* C12H16BrFN2Pd (P-1, triclinic): r2SCAN+rVV10 N 2p orbital occupancy per atom 3.7, band center ε_2p − E_VBM of occupied N states -5.52 eV, H 1s orbital occupancy per atom 0.6, band center ε_1s − E_VBM of occupied H states -5.42 eV, Pd 4d orbital occupancy per atom 8.8, band center ε_4d − E_VBM of occupied Pd states -1.89 eV